DFT results

tetragonal Au₄MgP₂ in No. 136 | HSE06 | density of states within about 0.4 eV of the Fermi level: 0.105 states/eV per atom
UMn2Sn2 in I4/mmm | r2SCAN (remark: not the ground state; doubtful: the average over energy may be far from the value at the Fermi level itself, and can even change the other way) | density of states within about 0.2 eV of the Fermi level: 0.976 states/eV per atom
trigonal GaIn₂N₃ in No. 156 | r2SCAN | volume: 14.2 Å³/atom
SrYMg4Pt2 in Amm2, +1% uniaxial strain along [100] | MACE-MPA-0 (machine-learned potential) | volume: 23.3 Å³/atom